Relaxed structures from a DFT study of the aqueous cleavage of the Si-H bond of SiH3-H by HF with H3O⁺; 3 further explicit waters, its parts already together

They can include metastable forms and fragments. Learned potentials proposed many of the starting structures.

The reactants' complex (1 F, 14 H, 4 O and 1 Si atoms, charge +1, singlet), relaxed in B3LYP-D4 in a continuum of water:
20
pbc="F F F"
Si -0.325 1.818 1.763
H 0.919 1.055 2.029
F -0.208 -2.565 0.715
O -1.971 -1.297 -0.215
O -0.868 0.507 -1.883
O 1.999 -1.331 0.527
O 1.781 0.243 -1.343
H -0.278 2.385 0.394
H -1.495 0.913 1.883
H -0.449 2.919 2.751
H 1.124 -1.83 0.629
H -1.02 -1.976 0.298
H -2.438 -0.812 0.486
H -1.598 -0.604 -0.828
H -1.112 0.344 -2.809
H -1.152 1.419 -1.7
H 1.903 -0.631 -0.313
H 2.132 -0.811 1.341
H 2.233 -0.091 -2.135
H 0.824 0.346 -1.592

The products' complex (1 F, 14 H, 4 O and 1 Si atoms, charge +1, singlet), relaxed in B3LYP-D4 in a continuum of water:
20
pbc="F F F"
Si -0.021 -1.359 -1.732
H 1.875 -2.027 1.283
F 0.957 -2.674 -1.9
O 1.875 1.821 0.556
O -0.633 1.442 0.965
O -0.783 -0.633 2.472
O -1.593 0.789 -1.367
H 0.909 -0.236 -1.515
H -0.866 -1.679 -0.568
H -0.756 -1.289 -3.009
H -0.713 0.606 1.556
H -1.05 1.225 0.066
H 2.087 2.733 0.298
H 2.153 1.274 -0.197
H 0.366 1.613 0.801
H -1.48 1.476 -2.045
H -1.622 -1.113 2.368
H -0.096 -1.265 2.201
H -2.541 0.576 -1.376
H 1.931 -1.28 1.146
